* InSbSe$_4$ [P2/m, No. 10], bromine incorporated on the selenium sublattice (next to 2 In, 1 Sb and 1 Se), 1 in 16: SCAN+rVV10 (remark: doubtful: it relaxed to a cell whose proportions differ from the given one's by over 8%) substitutional energy -1.67 eV
* D03 Fe$_3$Si, sodium incorporated on the iron sublattice (next to 4 Fe and 4 Si), 1 in 24: PET-OMat-S (machine-learned potential) substitutional energy 3.33 eV
* BiS$_5$Sc$_3$Se [P2$_1$/m, No. 11]: r2SCAN meta-GGA average nearest-neighbor distance around S (CN = 3) 2.630 Å, average nearest-neighbor distance around Se (CN = 3) 2.730 Å
* KNa$_2$P [Fm$\bar{3}$m, No. 225], (1 1 0) face, 10.1 Å film: HSE12s computed bandgap 0.65 eV
* Ga$_3$In$_2$N$_6$Sc [P3m1, No. 156], germanium incorporated on the nitrogen sublattice (next to 3 Ga and 1 Sc), 1 in 24: HSE06 hybrid DFT (remark: doubtful) net spin magnetisation per cell 0.000 Bohr magnetons, highest spin magnetic moment among all atomic sites 0.000 Bohr magnetons
* wurtzite MnTe [P6$_3$mc, No. 186], (11$\bar{2}$0) face, 4.4 Å film: r2SCAN meta-GGA (remark: not the ground state) electron affinity 3.82 eV
* YPd3Ga4 [P4/mmm], Ag substituting for Pd (8-fold site), 16.7% Ag: mBEEF density of electronic states g(E) within roughly 0.4 eV on either side of the Fermi level 0.440 states/eV per atom
* Hf3Se4Te2 [C2/m], sheet, 1 layer: rVV10 cleavage energy E$_{cl}$ 0.38 J m⁻²
* AuNi$_5$Se$_8$ [I$\bar{4}$m2, No. 119], bismuth incorporated on the selenium sublattice (next to 1 Au and 3 Ni), 1 in 16: r2SCAN meta-GGA density of electronic states g(E) within roughly 0.4 eV on either side of the Fermi level 0.578 states/eV per atom
* ScHf4Rh5 [P4/mmm], (110) surface, 4.6 Å film: r2SCAN meta-GGA average nearest-neighbour interatomic distance 2.615 Å, film thickness (nucleus to nucleus) 2.328 Å, shortest interatomic distance d$_{min}$ 2.582 Å
* AlB$_2$, (11$\bar{2}$0)-oriented film, about 8 Å thick: DFT (PBEsol) lattice parameter a 3.253 Å, b-axis lattice constant 5.195 Å, average nearest-neighbour interatomic distance 1.906 Å, distance between the outermost atomic planes 6.399 Å
* Be8S7O [Imm2]: DFT (PBEsol) onset of the high-absorption region (α ≥ 10/μm) 4.895 eV, reflectance at 589 nm 17.96 %, n at 589 nm 2.471, k (589 nm) 0.000, n at 193 nm 3.717, k (193 nm) 1.700
* Ba$_2$Fe$_3$LaO$_9$ [P$\bar{3}$m1, No. 164], neutral vacancy on the iron sublattice (site 2 of 2), 45-atom cell, from the pure elements: DFT (PBEsol) E$_{form}$ 3.23 eV
* Ag$_2$MgSnTe$_4$ [I$\bar{4}$, No. 82]: mBJ computed width of the largest electronic gap close to E$_F$ 0.885 eV, computed ε(lowest unoccupied) − ε(highest occupied) 0.885 eV
* Ni$_3$Si$_4$ [R$\bar{3}$m, No. 166], tin incorporated on the silicon sublattice (6-fold site), 1 in 16: HSE06 hybrid DFT density of electronic states g(E) within roughly 0.4 eV on either side of the Fermi level 0.237 states/eV per atom
* C$_2$P$_2$TiV$_3$ [P3m1, No. 156]: DFT-LDA density of electronic states g(E) within roughly 0.4 eV on either side of the Fermi level 0.400 states/eV per atom
* AlIn$_2$N$_3$ [P$\bar{3}$m1, No. 164]: r2SCAN+D3(BJ)-ATM cell volume per atom 11.1 Å^3/atom
* LiNbO3-type GeO$_3$Zn, indium incorporated on the zinc sublattice, 1 in 8: HSE06 hybrid DFT (remark: doubtful) substitutional energy 1.95 eV
* NiSb$_2$Sn [P3m1, No. 156]: SevenNet-0 (machine-learned potential) (remark: doubtful: it relaxed to a cell whose proportions differ from the given one's by over 8%) cell volume per atom 28.7 Å^3/atom
* MgPtIn, (110) film, about 11 Å thick: HSE06 hybrid DFT WF 4.00 eV
* BiMg$_3$Pt$_{12}$ [P4/mmm, No. 123], neutral vacancy on the magnesium sublattice (site 2 of 2), 32-atom cell, from the pure elements: DFT (PBEsol) E$_{form}$ 3.43 eV
* MoPtRuW [Pmmm, No. 47]: OFR2 density of electronic states g(E) within roughly 0.4 eV on either side of the Fermi level 0.613 states/eV per atom
* LaRhGe [C2/m], (110) surface, 8.2 Å film: r2SCAN meta-GGA WF 4.03 eV
* AuCsPRb [Ama2, No. 40], (0 1 0) face, 11.4 Å film: HSE06 hybrid DFT computed bandgap 0.00 eV